{"formula": "Ni2Si", "sg": "Pnma", "case": "Br migration by the interstitial mechanism, at rest Br takes a site of Si and pushes that atom out", "xc": "r2SCAN", "remark": "not checked against measurements; the whole cell distorts with the interstitial, so it may depend much on the cell's size; the small cell strains the interstitial, raising its energy; the small cell strains the saddle, raising its energy; the whole cell distorts at a saddle, so it may depend much on the cell's size; an unconverged hop may be higher; a lower path may have been missed", "migration energy E_m along [010] excluding zero-point energy [eV]": 0.87, "energy barrier to diffusion along [010] with zero-point correction [eV]": 0.87}